DFT results

compound  case  theory  remark  result
the head-to-tail 90° domain wall on (011) in polar orthorhombic (Pca21) HfO2  a twin that exchanges b and c, by the operation (-a,c,b)  r²SCAN  not checked against measurements  σ_DW 616.2 mJ/m²; E_b for whole-wall migration by one step, oxygen staying within its cation tetrahedron 134.7 mJ/m²; cross-wall polarization change (O staying in its cation tetrahedron) 73.9 μC/cm2
(100)-oriented 180° domain boundary in polar orthorhombic ZrO2, space group Pca2_1  tetragonal motif and polar-layer registry both preserved, strains ε_aa = -1.5% and ε_bb = 0% transverse to the polarization  PBEsol  not checked against measurements  σ_DW 180.8 mJ/m²; E_b for whole-wall migration by one step, oxygen staying within its cation tetrahedron 62.8 mJ/m²; cross-wall polarization change (O staying in its cation tetrahedron) 113.1 μC/cm2
(010)-oriented 180° domain boundary in polar orthorhombic Hf0.5Zr0.5O2, space group Pca2_1  with the tetragonal pattern reversed and the polar layers shifted by half a cell, cations ordered in planes that alternate along c, at -2% biaxial strain across the polar axis  HSE06 on r2SCAN+rVV10 geometries  not checked against measurements  σ_DW 330.1 mJ/m²; E_b for whole-wall migration by one step, oxygen staying within its cation tetrahedron 269.5 mJ/m²